{"formula": "MnFeP2Te6", "case": "2D slab", "xc": "HSEsol", "magnetic moment [Bohr magnetons per atom]": 0.45}
{"formula": "frohbergite (FeTe2)", "case": "(010)-oriented surface, film thickness 6.2 Å", "xc": "DFT (PBEsol)", "mean nearest-neighbour (NN) spacing [Å]": 2.511, "film thickness (nucleus to nucleus) [Å]": 5.210, "minimum interatomic distance [Å]": 2.498}
{"formula": "KZnF3 fluoroperovskite", "case": "Cu_Zn defect, substitution level 1/8", "xc": "HSE03", "calculated widest band gap in the vicinity of the Fermi level [eV]": 3.331, "calculated energy gap between occupied and unoccupied states [eV]": 0.000, "total spin magnetic moment of the cell [μB]": 1, "maximum spin magnetic moment on a single atom [μB]": 0.775}
{"formula": "triclinic TiGe3N4O2", "sg": "P1, triclinic", "xc": "AM05", "remark": "doubtful: it includes the strain energy of another functional's geometry", "ΔE_f [eV atom⁻¹]": -0.95}